one Ar atom on free-standing monolayer h-BN with a four-atom hole (one N and its three neighbours) whose 6 rim atoms are replaced by O was studied in r2SCAN+rVV10, where its ΔE_ZPE from the free gas to the transition state for permeation equals 0.030 eV.
Within r2SCAN+rVV10, one He atom on free-standing pristine monolayer 1H-WSe2 (remark: the top may be in a higher spin state) is found to have a ΔE_ZPE from the free gas to the transition state for permeation of 0.097 eV.
one Xe atom on free-standing monolayer h-BN with a six-atom hole (one ring) whose 6 rim atoms each carry one H was studied in r2SCAN+rVV10, where its ΔE_ZPE from the free gas to the transition state for permeation equals 0.015 eV.
Within r2SCAN+rVV10, one H2S molecule on free-standing monolayer h-BN with a triangular nine-atom hole (six B and three N) whose 9 rim atoms each carry one H is found to have a ΔE_ZPE from the free gas to the transition state for permeation of 0.059 eV.
Within r2SCAN+rVV10, one Ar atom on free-standing graphene with a divacancy whose 4 rim atoms are replaced by O is found to have a ΔE_ZPE from the free gas to the transition state for permeation of 0.042 eV.
one HCl molecule on free-standing nanoporous graphene (one C6 ring removed, 6 edge atoms each passivated by one H) was studied in r2SCAN+rVV10, where its ΔE_ZPE from the free gas to the transition state for permeation equals 0.071 eV.
one He atom on free-standing graphene with a Stone-Wales defect was studied in r2SCAN+rVV10, where its ΔE_ZPE from the free gas to the transition state for permeation equals 0.183 eV.
a single Ne atom on a freestanding h-BN monolayer with one B vacancy was studied in r2SCAN+rVV10, where its ΔE_ZPE from the free gas to the transition state for permeation equals 0.050 eV.
one He atom on free-standing monolayer h-BN with a single B vacancy was studied in r2SCAN+rVV10, where its ΔE_ZPE from the free gas to the transition state for permeation equals 0.079 eV.
Within r2SCAN+rVV10, one Ne atom on free-standing pristine monolayer 1H-MoSe2 is found to have a ΔE_ZPE from the free gas to the transition state for permeation of 0.053 eV.
one O2 molecule on a suspended pristine bilayer of hexagonal SiO2 was studied in r2SCAN+rVV10, where its ΔE_ZPE from the free gas to the transition state for permeation equals 0.049 eV.